formula; space group; system; functional; remark; result
calcium lead titanium oxide (CaPbTi2O6); R3; -; r2SCAN meta-GGA; -; bulk modulus 135 GPa
CaNiIn5 intermetallic; P4/mmm; (113) facet, spin polarization neglected; r2SCAN meta-GGA; -; specific surface energy 0.68 J/m2
Hf2CoIn; C2/m; (001) surface, no spin; r2SCAN meta-GGA; -; workfunction 4.35 eV
manganese iron zinc nitride (Mn6FeZnN2); P4/mmm; -; PBEsol+DMFT at 600 K with a fixed double counting; -; "magnetic-ion share of the DMFT DOS at the gap edge where that share is smaller (0 if gapless or if a wide band sets the gap) 0.00 %; mean persistent Mn moment (DMFT) 3.13 Bohr magnetons"
ordered Mg0.8Cd0.2S; R3m; -; HSE06 hybrid DFT; -; "theoretical min. direct gap 3.35 eV; crystallographic density Dx 2.64 g/cm³; signed distance to the hull of all other phases (positive above) 22 meV atom⁻¹"
NaBa4B3N6; Im-3m; -; r2SCAN meta-GGA; -; bulk modulus 68 GPa
La4AuTe3; Cmmm; -; r2SCAN+rVV10; the magnetic order is undecided; magnetization M 0.08 μB/atom
lutetium cobalt germanide (Lu4CoGe8); Pmm2; -; r2SCAN meta-GGA; -; bulk modulus 87 GPa
Ti2Cu intermetallic; I4/mmm; (105) facet; r2SCAN meta-GGA; -; specific surface energy 2.19 J/m2
CaTe; Pm-3m; (100) surface; r2SCAN meta-GGA; -; specific surface energy 0.14 J/m2
Cs2LiSbCl6; Fm-3m; -; the RPA on formation and cohesion (on r2SCAN's orbitals); -; ΔEf^RPA -1.77 eV per atom
CrSCl; Pmmn; -; r2SCAN+rVV10; -; bulk modulus 37 GPa